Calculated properties

V14PdIr [Pm-3m] was studied in MACE-MPA-0 (machine-learned potential), where its bulk modulus B0 equals 196 GPa.

A neutral H interstitial in barium nitride hydride [R3m] (supercell size: 28 atoms, reference: pure elements) was studied in DFT (PBEsol), where its E_f equals -0.11 eV.

Within DFT-LDA, a neutral C interstitial in Ge5C [P-3m1] (supercell of 36 atoms) is found to have a largest atomic spin magnetic moment of 0.000 Bohr magnetons.

Within HISS, Rb2Cu2TiTe4 [C222] is found to have a computed largest gap near EF of 1.737 eV and a computed electronic gap between occupied and empty levels of 1.737 eV.

Within hybrid DFT (HSE06), a (11-20) slab of calcium nitride [P-3m1] (7.7 Å thick film) is found to have an ionization energy of 3.13 eV.

A (11-20) slab of CdZn3Se2Te2 [P3m1] (6.3 Å thick film) was studied in HISS, where its ionization energy equals 6.36 eV.

Within PET-OMAD-S (machine-learned potential), LaY4GaSe4 [Cm] is found to have a formation energy per atom of -1.65 eV per atom.

Within r2SCAN+rVV10, a neutral Ni vacancy in NiCu3 [P4/mmm] (32-atom cell, Ni-rich) is found to have an E_f of 1.28 eV.

A two-dimensional crystal of TaW2S4Se2 [Cm] (1L) was studied in r2SCAN+D3(BJ), where its cleaving energy equals 0.48 J/m².

YCuSi3 [P2/m] was studied in DFT (PBEsol), where its formation energy per atom equals -0.51 eV per atom.

A two-dimensional crystal of In3SeF7 was studied in DFT (r2SCAN) (remark: doubtful), where its electron affinity equals 4.27 eV.

Within r2SCAN+D3(BJ), a neutral W vacancy in ZrW2MoS8 [Cm] (24-atom cell) (remark: doubtful: the average over energy may be far from the value at the Fermi level itself, and can even change the other way) is found to have a DOS near EF (about ±0.4 eV) of 0.389 states/eV per atom.